Calculated properties

gas-phase dissociation ScCl2(NMe2) → ScCl2 + NMe2 by B2GP-PLYP-D3(BJ)//ωB97X-D3(BJ) (remark: not checked against measurements) => bond dissociation energy (BDE) at 0 K 4.12 eV
the gas-phase dissociation ZnMe(OAc) → ZnMe + OAc by CCSD(T)//ωB97X-D3(BJ) (remark: not checked against measurements) => bond dissociation energy (BDE) at 0 K 4.80 eV
gas-phase dissociation BMe2(dmae) → BMe2 + dmae, dmae: 2-dimethylaminoethoxo by ωB97M-V//ωB97X-D3(BJ) (remark: not checked against measurements) => bond dissociation energy (BDE) at 0 K 5.97 eV
NbCl₅·py(g) → NbCl₄·py(g) + Cl(g), py: pyridine by PBE0-D3(BJ)//ωB97X-D3(BJ) (remark: not checked against measurements) => bond dissociation energy (BDE) at 0 K 2.94 eV
gas-phase dissociation Ni(OH)(iPr-amd) → Ni(OH) + iPr-amd, iPr-amd: N,N'-diisopropylacetamidinato by PBE0-D3(BJ)//ωB97X-D3(BJ) (remark: not checked against measurements) => bond dissociation energy (BDE) at 0 K 3.76 eV
the gas-phase dissociation ScCl2(NEt2) → ScCl(NEt2) + Cl by CCSD(T)//ωB97X-D3(BJ) (remark: not checked against measurements) => bond dissociation energy (BDE) at 0 K 5.46 eV
the gas-phase dissociation NbPhF4 → NbF4 + Ph by B2GP-PLYP-D3(BJ)//ωB97X-D3(BJ) (remark: not checked against measurements) => bond dissociation energy (BDE) at 0 K 2.98 eV
reaction (SiCl₃)₂O(g) → SiCl₃O(g) + SiCl₃(g), parent molecule: hexachlorodisiloxane by CCSD(T)//ωB97X-D3(BJ) (remark: not checked against measurements) => bond dissociation energy (BDE) at 0 K 6.03 eV
gas-phase dissociation Y(NEtMe)2(OH) → Y(NEtMe)(OH) + NEtMe by PBE0-D3(BJ)//ωB97X-D3(BJ) (remark: not checked against measurements) => bond dissociation energy (BDE) at 0 K 3.32 eV
the gas-phase dissociation TeMe(NiPr2) → TeMe + NiPr2 by B2GP-PLYP-D3(BJ)//ωB97X-D3(BJ) (remark: not checked against measurements) => bond dissociation energy (BDE) at 0 K 1.72 eV
gas-phase dissociation CrO2(OH)(OtBu) → CrO2(OtBu) + OH by ωB97M-V//ωB97X-D3(BJ) (remark: not checked against measurements; the double hybrid and the other functionals disagree) => bond dissociation energy (BDE) at 0 K 3.21 eV
the gas-phase dissociation CoH(iPr-amd) → CoH + iPr-amd, iPr-amd: N,N'-diisopropylacetamidinato by B2GP-PLYP-D3(BJ)//ωB97X-D3(BJ) (remark: not checked against measurements; the double hybrid and the other functionals disagree; spin-contaminated; an electronic state is unsure) => bond dissociation energy (BDE) at 0 K 4.24 eV
gas-phase reaction Co(CO)(NO)(C4H8O) → Co(CO)(NO) + C4H8O, thf: tetrahydrofuran by ωB97M-V//ωB97X-D3(BJ) (remark: not checked against measurements; spin-contaminated) => bond dissociation energy (BDE) at 0 K 1.03 eV
gas-phase dissociation BMe3(SMe2) → BMe2(SMe2) + CH3 by PBE0-D3(BJ)//ωB97X-D3(BJ) (remark: not checked against measurements) => bond dissociation energy (BDE) at 0 K 3.59 eV
the gas-phase dissociation Cr(C6H6)(CO)3 → Cr(C6H6)(CO)2 + CO by r²SCAN-D4//ωB97X-D3(BJ) (remark: not checked against measurements; the double hybrid and the other functionals disagree; a ground state's spin is unsure) => bond dissociation energy (BDE) at 0 K 2.27 eV
gas-phase dissociation InCl3(NHMe2) → InCl3 + HNMe2 by CCSD(T)//ωB97X-D3(BJ) (remark: not checked against measurements) => bond dissociation energy (BDE) at 0 K 1.56 eV
gas-phase dissociation RuCp2 → RuCp + Cp by CCSD(T)//ωB97X-D3(BJ) (remark: not checked against measurements) => bond dissociation energy (BDE) at 0 K 6.27 eV
gas-phase dissociation VCpF → VCp + F by B2GP-PLYP-D3(BJ)//ωB97X-D3(BJ) (remark: not checked against measurements) => bond dissociation energy (BDE) at 0 K 6.63 eV
gas-phase dissociation SiF3(NEt2) → SiF3 + NEt2 by CCSD(T)//ωB97X-D3(BJ) (remark: not checked against measurements) => bond dissociation energy (BDE) at 0 K 4.58 eV
gas-phase dissociation SnCl3(NMe2) → SnCl3 + NMe2 by CCSD(T)//ωB97X-D3(BJ) (remark: not checked against measurements) => bond dissociation energy (BDE) at 0 K 2.65 eV
the gas-phase dissociation GeCl3(hfac) → GeCl2(hfac) + Cl, hfac: hexafluoroacetylacetonato by ωB97M-V//ωB97X-D3(BJ) (remark: not checked against measurements) => bond dissociation energy (BDE) at 0 K 2.97 eV
gas-phase dissociation RhCp(CO)(thf) → RhCp(thf) + CO, thf: tetrahydrofuran by B2GP-PLYP-D3(BJ)//ωB97X-D3(BJ) (remark: not checked against measurements) => bond dissociation energy (BDE) at 0 K 2.54 eV
gas-phase dissociation PMe2(SiMe3) → PMe2 + SiMe3 by CCSD(T)//ωB97X-D3(BJ) (remark: not checked against measurements) => bond dissociation energy (BDE) at 0 K 3.09 eV
the gas-phase dissociation Hf(OMe)4(NMe3) → Hf(OMe)3(NMe3) + OCH3 by r²SCAN-D4//ωB97X-D3(BJ) (remark: not checked against measurements) => bond dissociation energy (BDE) at 0 K 4.92 eV
gas-phase dissociation GaMe3(thf) → GaMe2(thf) + CH3, thf: tetrahydrofuran by B2GP-PLYP-D3(BJ)//ωB97X-D3(BJ) (remark: not checked against measurements) => bond dissociation energy (BDE) at 0 K 3.36 eV
the gas-phase dissociation P(NH2)(NHtBu)2 → P(NHtBu)2 + NH2 by B2GP-PLYP-D3(BJ)//ωB97X-D3(BJ) (remark: not checked against measurements) => bond dissociation energy (BDE) at 0 K 3.34 eV
gas-phase dissociation Nb(SiMe3)Cl4 → Nb(SiMe3)Cl3 + Cl by ωB97M-V//ωB97X-D3(BJ) (remark: not checked against measurements) => bond dissociation energy (BDE) at 0 K 3.28 eV
the gas-phase dissociation Fe(OAc)3 → Fe(OAc)2 + OAc by r²SCAN-D4//ωB97X-D3(BJ) (remark: not checked against measurements) => bond dissociation energy (BDE) at 0 K 3.16 eV
gas-phase dissociation VCl3(OtBu) → VCl3 + OtBu by r²SCAN-D4//ωB97X-D3(BJ) (remark: not checked against measurements) => bond dissociation energy (BDE) at 0 K 3.67 eV